Computed values

Task: estimate the r²SCAN result for cadmium incorporated on the germanium sublattice in Hf4Co7Ge6 (hafnium cobalt germanide) [#229] (substituted fraction x = 1/12).
Answer: electronic DOS in a window of about ±0.4 eV centered on the Fermi energy 0.379 states/eV per atom

Task: estimate the SCAN+rVV10 result for a neutral vacant copper site (next to 7 Al and 5 Cu) in Ag-Cu-Al compound AgCu2Al5 [#8] (24 atoms per supercell, pure elements as reference) (remark: doubtful: it includes the strain energy of another functional's geometry).
Answer: defect formation energy 1.07 eV

Task: estimate the PBEsol result for Mn substituting for Ti (site 1 of 4) in Ti5Mo3 [Pmm2] (1 in 20).
Answer: substitution energy -0.05 eV

Task: estimate the r²SCAN result for a neutral vacant iodine site in a sheet of YInI6 (yttrium indium iodide) (32 atoms per supercell, pure elements as reference).
Answer: defect formation energy 2.05 eV

Task: estimate the r²SCAN result for the (001) surface of Ti2MoC3 [Pnma] (4.6 Å film).
Answer: nearest-neighbor distance averaged over all atoms 2.104 Å, film thickness (nucleus to nucleus) 3.085 Å and smallest interatomic separation 2.003 Å

Q: What does HSE06 give for cadmium incorporated on the copper sublattice (site 1 of 2) in Cu3AsSe4 [#121] (16.7% Cd-doped) (remark: doubtful: the average over energy may be far from the value at the Fermi level itself, and can even change the other way)?
A: The electronic DOS in a window of about ±0.4 eV centered on the Fermi energy is 0.205 states/eV per atom.

Q: What does PBEsol give for Mg4MnNi7 [P2/m] (far pair)?
A: The electronic DOS in a window of about ±0.4 eV centered on the Fermi energy is 0.820 states/eV per atom, the largest single-site spin moment (m_max) is 2.846 μB and the pair interaction energy E_int (negative values indicate attraction) is -0.019 eV.

Q: What does WC give for Ga7AlAs8 [Fmm2]?
A: The computed largest energy gap near the Fermi level is 0.600 eV and the computed E_gap (HOMO-LUMO) is 0.600 eV.

Q: What does r²SCAN give for the Zn-Ga-Al-In compound Zn2Ga3AlIn2 [#12]?
A: The electronic DOS in a window of about ±0.4 eV centered on the Fermi energy is 0.333 states/eV per atom.

Task: estimate the HSE06 result for the (110) face of Mg-Nb-Pt compound MgNbPt2 [#123] (thickness t = 8.1 Å) (remark: doubtful: it includes the strain energy of another functional's geometry).
Answer: γ_surf 2.13 J/m²

Task: estimate the HSE06 result for the (0001) face of YLuO3 (yttrium lutetium oxide) [#148] (thickness t = 9.9 Å).
Answer: computed VBM–CBM gap 3.53 eV

Q: What does r²SCAN give for gallium incorporated on the tin sublattice in SnGeSi4 [#164] (substituted fraction x = 1/6)?
A: The substitution energy is -0.57 eV.

Task: estimate the r²SCAN result for Ti6NO [#163].
Answer: electronic DOS in a window of about ±0.4 eV centered on the Fermi energy 0.603 states/eV per atom

Q: What does PBEsol give for Sc2In2GaN5 (scandium indium gallium nitride) [#12]?
A: The lowest ω_opt(Γ) (< 0 if imaginary) is 112.4 cm^-1.

Q: What does HSE06 give for magnesium incorporated on the tantalum sublattice (site 2 of 2) in SrTa4O11 (strontium tantalum oxide) [#182] (substituted fraction x = 1/8)?
A: The computed largest energy gap near the Fermi level is 2.537 eV, the computed E_gap (HOMO-LUMO) is 0.425 eV, the cell spin magnetic moment is 3 μB and the largest single-site spin moment (m_max) is 0.690 μB.

Q: What does r2SCAN+D3(BJ) give for NbOBr2 [C2]?
A: The formation energy per atom is -1.90 eV atom⁻¹.